Calculated properties

B2 LuAu [Pm-3m], (1 1 0) face, film thickness 20.0 Å by DFT-PBE -> work function 3.60 eV
orthorhombic Mn1 Ta1 [Cmmm], (1 0 0) face, film thickness 9.6 Å by DFT-PBE -> work function 3.62 eV
hexagonal Ge1 Si1 Ti2 [P-6m2], (0 1 0) face, film thickness 7.0 Å by revPBE -> work function 3.27 eV
cubic Mg3 Ru2 [P4132], (0 0 1) face, film thickness 7.0 Å by DFT (LDA) -> work function 3.53 eV
monoclinic Ge1 Ni2 Si1 [P21], (1 0 0) face, film thickness 9.2 Å by DFT-PBEsol -> work function 4.67 eV
B2 RuTi [Pm-3m], (1 1 0) face, film thickness 8.7 Å by DFT-PBE -> work function 4.53 eV
rhombohedral S1 Te2 Zr3 [R32], (10-10) face, film thickness 7.4 Å by DFT-PBEsol -> work function 3.76 eV
B19 TiAu martensite, (1 1 0) face, film thickness 3.6 Å by RPBE -> work function 3.73 eV
Zr2NbCN2 [Imm2], (010) surface, 4.5 Å film by DFT-PBEsol -> work function 2.80 eV
C, P at a substitutional site (PC) in a sheet, 1.39% P doping by DFT-r2SCAN (remark: doubtful) -> work function 4.21 eV
orthorhombic Fe1 Ni2 Zn1 [Pmmm], (1 1 0) face, film thickness 8.1 Å by DFT-PBEsol -> work function 4.95 eV
orthorhombic Al1 Sb1 [Cmcm], (1 0 0) face, film thickness 8.2 Å by DFT-PBEsol -> work function 4.59 eV [measured: Al1 Sb1 (zincblende, F-43m): work function = 4.86 eV]
rhombohedral Al2 Fe4 Nb1 Ta1 [R-3m], (11-20) face, film thickness 6.3 Å by DFT-PBE (remark: doubtful) -> work function 4.59 eV
monoclinic Mo1 Se4 Ta1 [Cm], nanosheet, 1 monolayer by optB88-vdW -> work function 5.63 eV
NbWS4 [Cm], sheet, 1 layer by RPBE -> work function 5.78 eV
cubic Co [Fm-3m], (1 1 1) face, film thickness 18.3 Å by RPBE -> work function 4.84 eV [measured: Co (fcc, Fm-3m): work function = 5 eV]